Computed values

[r²SCAN] amorphous In-Zn oxide (In:Zn = 1:5), Zn atom (bonded to 4 O and 1 H; to 4 O without the defect; 1.90 Å from the defect) at interstitial H (charge -1; as H on metal; nearest metals Zn at 1.6 Å, Zn at 1.9 Å, Zn at 2.4 Å, Zn at 2.4 Å and Zn at 2.9 Å) (remark: not checked against measurements; a learned potential made the glass; usually not the lowest form at this charge; without the cell's charged background, about 0.2 eV higher per unit of positive charge; with the core hole its sign may differ): ΔEB(Zn 1s, initial state) with respect to the pristine-film Zn average = 0.15 eV, initial-state Zn 1s core-level shift (CLS) from the same atom's binding energy in the pristine structure = 0.43 eV